First-principles data

When the hafnium-strontium pair (Hf_Al–Sr_La) in rhombohedral LAO (space group R3̄c) (most stable configuration of each charge state) is calculated with DFT-HSE06 (remark: rough, as the host's stress is far from linear; not checked against measurements), the rate of change with pressure of E_T − E_V for the (+2/+1) level is -7 meV/GPa and the shift per unit pressure of the (+2/+1) trap depth measured from the conduction band edge, E_C − E_T is -2 meV/GPa.
When the nitrogen-zinc pair (N_O–Zn_In) in c-indium(III) oxide (most stable configuration of each charge state) is calculated with DFT-HSE06 (remark: an unsure charge correction; not checked against measurements), the rate of change with pressure of E_T − E_V for the (+4/+3) level is -36 meV/GPa and the shift per unit pressure of the (+4/+3) trap depth measured from the conduction band edge, E_C − E_T is 73 meV/GPa.